Calculated properties

compound, system, functional, remark, result
α-cristobalite SiO2(101) with 4.9 single silanols per nm², "reaction O-AlEt2* + H2O → O-AlEt(OH)* + C2H6 (co-reactant's ligand exchange; following O-H* + AlEt3 → O-AlEt2* + C2H6; the grafted Al is bonded to one O and one OH of the surface), 1.63 nm² cell", r²SCAN+rVV10, this method missed its lab check on barriers, activation barrier from the adsorbed state 0.68 eV; E_TS − E(separated reactants) -0.34 eV; reverse barrier from the adsorbed products 1.10 eV
H-terminated Si(110) except at the reaction site, "reaction SiH3CH3(g) → SiH2CH3* + H* (dissociative adsorption; SiH2CH3 goes to the Ge atom and H to the Si atom) at two bonded surface atoms (bare Si and bare Ge), surface cell area 1.25 nm²", HSE06-D3(BJ)//r²SCAN+rVV10, r2SCAN+rVV10 missed its lab check on barriers, "activation barrier from the adsorbed state 0.50 eV; E_TS − E(separated reactants) -0.13 eV; activation energy of the reverse reaction 2.10 eV; overall reaction barrier, maximum energy rise from any state to a subsequent state 0.50 eV"
H-terminated Si(001)-(2×1) with nonrebonded SB steps, "reaction BCl3(g) + H* → BCl2* + HCl(g) (exchange with a surface group; the two bonds swap partners) at a surface Si atom at a step's edge, surface cell area 4.73 nm²", ωB97M-V//r²SCAN+rVV10 with a CCSD(T) cluster correction, not checked against measurements, activation barrier from the adsorbed state 2.21 eV; E_TS − E(separated reactants) 1.86 eV; reverse barrier from the adsorbed products 1.58 eV; overall energy barrier including desorption (largest rise from any state to a later one) 2.21 eV
bare hexagonal La2O3(0001), "reaction Hf(NMe2)4 → Hf(NMe2)3* + NMe2* (dissociative adsorption), surface cell area 1.20 nm²", ωB97M-V//r²SCAN+rVV10, r2SCAN+rVV10 missed its lab check on barriers; the saddle may be that of another motion, "activation barrier from the adsorbed state 1.14 eV; E_TS − E(separated reactants) -1.66 eV; activation energy of the reverse reaction 0.02 eV; overall reaction barrier, maximum energy rise from any state to a subsequent state 1.14 eV"
β-Si3N4(0001) with 6.0 OH and 6.0 NH per nm², "etch step (*N)2(*NH)Si(OH) + HF(g) → (*N)(*NH)SiF(OH) + *NH (HF breaking the Si-N back bond (to *N)), 1.50 nm² cell", HSE06-D3(BJ)//r²SCAN+rVV10 with a ωB97M-V cluster correction, "r2SCAN+rVV10 missed its lab check on barriers; the surface is metastable, as it has a lower form", energy barrier from the adsorbed reactants to the transition state 1.28 eV; energy of the transition state with respect to the infinitely separated reactants 0.82 eV; reverse barrier height 0.83 eV